Calculated properties

- bismuth gold copper sulfide Bi₂AuCuS₄ [No. 6], +1.5% (001) biaxial strain: PBE0 (remark: doubtful: the step to a band edge, which was taken from another method's bands, may not hold here) calculated direct band gap 1.488 eV
- lead zirconium titanium oxide Pb₃ZrTi₂O₉ [No. 65], external pressure of 1.5 GPa: DFT (PBEsol) calculated direct band gap 2.062 eV
- ScGe₂SbS₅ [No. 156]: revPBE calculated direct band gap 0.847 eV
- SnGeO4 [P2/c], -1% biaxial strain in the (001) plane: SCAN calculated direct band gap 1.835 eV
- Al₂Ga₂SbAs₃ [No. 42], under +3.6% shear between [001] and [010]: DFT (r2SCAN) calculated direct band gap 0.998 eV
- zinc telluride ZnTe: B3LYP calculated direct band gap 2.566 eV [measured: band gap = 2.2 eV (approximate)]
- magnesium zinc selenide MgZnSe₂ [No. 166], external pressure of 1 GPa: HSE06@PBE calculated direct band gap 1.482 eV
- silver copper mercury iodide AgCuHgI₄ [No. 16], -2% (001) biaxial strain: DFT (PBE) calculated direct band gap 0.614 eV
- BiSnSbTe₄, 2D sheet, biaxial strain ε_∥ = +1.5%: HSE06@PBE calculated direct band gap 1.058 eV
- orthorhombic BaI₂ [No. 62], +3% (001) biaxial strain: DFT (PBE) calculated direct band gap 3.564 eV
- WSTe [No. 8]: PBE+D3(BJ) calculated direct band gap 1.362 eV
- InGaS2, sheet, -1.5% biaxial strain in its plane: HSE06@PBE calculated direct band gap 3.336 eV
- Al₂MgO₄ spinel [No. 227], -1% (001) biaxial strain: DFT (PBE) calculated direct band gap 5.457 eV
- KO [P-62m]: HSE06@PBE calculated direct band gap 4.015 eV
- Ga2ScN3 [P63mc]: DFT-LDA calculated direct band gap 2.068 eV
- MgY₂Se₄ spinel: DFT (PBE) calculated direct band gap 1.308 eV